Simulation summary

Compound	Case	Method	Remark	Result
Hf0.5Zr0.5O2:Gd,Ge (P21/c monoclinic), Gd on 12.5% and Ge on 6.25% of cation sites, compensating vacancies on 3.12% of O sites	stress-free, one quasi-random Hf13Zr13Gd4Ge2O62 cell	LDA	not checked against measurements	ΔE vs. Pca2_1 -14.3 meV per formula unit
adsorbate-free GaP(110)	reaction SiH4(g) → SiH3* + H* (dissociative adsorption; SiH3 goes to the P atom and H to the Ga atom) at two bonded surface atoms (bare Ga and bare P), 1.25 nm² cell	HSE06-D3(BJ)//r2SCAN+rVV10	r2SCAN+rVV10 missed its lab check on barriers	reaction barrier with respect to the adsorbed initial state 1.07 eV; relative energy of the TS (separated reactants = 0) 0.58 eV; ΔE‡_rev 1.66 eV; overall barrier Eb (biggest climb from any state to a downstream state in the energy diagram) 1.07 eV